hybrid DFT (HSE06) run on Sr2CaMgCl8 (space group Immm) finished: energy of mixing from SrCaCl4 and SrMgCl4 in the Cmmm structure = 2.105 meV/atom